Al3Ti2W (P-3m1); LDA+SOC; electronic density of states near the Fermi level (within about 0.2 eV) 0.378 states/eV per atom
AgAl4 (C2/m), keeping the AgZn4 lattice; HSE06; electronic density of states near the Fermi level (within about 0.2 eV) 0.290 states/eV per atom
Ti5In (P-62m), +0.5% biaxial strain in the (0001) plane; LDA; electronic density of states near the Fermi level (within about 0.2 eV) 1.001 states/eV per atom
IrNbTaTi (F-43m), (001) plane strained biaxially by -1.5%; r2SCAN; electronic density of states near the Fermi level (within about 0.2 eV) 0.720 states/eV per atom; mean carrier speed at the Fermi energy 3.657 10⁵ m/s; strain energy per atom 8.396 meV/atom; mean in-plane stress σ∥ (positive = tensile) -5.736 GPa
GeTi (Pnma), keeping the ZrGe lattice; BLYP; electronic density of states near the Fermi level (within about 0.2 eV) 0.512 states/eV per atom
AlGa (R-3m); r2SCAN; electronic density of states near the Fermi level (within about 0.2 eV) 0.366 states/eV per atom; mean carrier speed at the Fermi energy 15.14 10⁵ m/s; unscreened plasma energy averaged over polarisation directions 12.89 eV; in-plane Drude plasma frequency 12.84 eV; Drude plasma energy ħω_p along the c axis 13.00 eV; bulk resistivity × MFP, directional mean 5.096 10⁻¹⁶ Ω m²
ThSi2-type yttrium disilicide, +3% strain applied along the [100] axis; HSE06; electronic density of states near the Fermi level (within about 0.2 eV) 0.309 states/eV per atom; strain energy per atom 2.868 meV/atom; longitudinal stress in uniaxial tension (+) or compression (−) 1.762 GPa
Sc4GeSe2O (P2/m); HSE06; electronic density of states near the Fermi level (within about 0.2 eV) 0.340 states/eV per atom